DFT results

optB88-vdW//rev-vdW-DF2 run on H-transfer step from adsorbed CH₂ to the Ir(100) surface, CH₂* → CH* + H* (remark: not checked against measurements) finished: reaction energy E_rxn, non-interacting separate adsorbates = -0.68 eV
rev-vdW-DF2 run on reaction SiCl* + H* → HCl* + Si* on Ni/Si-terminated NiSi(010) (axes b < a < c) (remark: not checked against measurements) finished: reaction energy E_rxn, non-interacting separate adsorbates = 1.57 eV